Simulation summary

DFT-r2SCAN predicts that RhPt (No. 221) has a formation energy of 0.2 eV/atom.
PET-OMat-S (machine-learned potential) predicts that Al2GaN2As (No. 156) has a formation energy of -0.6 eV/atom.
DFT-PBEsol gives Ti4WNi3 (No. 123) a formation energy of -0.3 eV/atom.
MACE-MPA-0 (machine-learned potential) gives Ba2Y2O5 (No. 46) a formation energy of -3.2 eV/atom.
DFT-r2SCAN predicts that Fe4AlGe3 (No. 229) has a formation energy of 0.1 eV/atom.
RPA@r2SCAN gives PbHgSe2 (No. 160) a formation energy of -0.2 eV/atom.
MS-PBEl predicts that Sc8In2AlGa (No. 44) has a formation energy of -0.4 eV/atom.
DFT-HSE06 predicts that In2Ga2AlP5 (No. 119) has a formation energy of -0.5 eV/atom.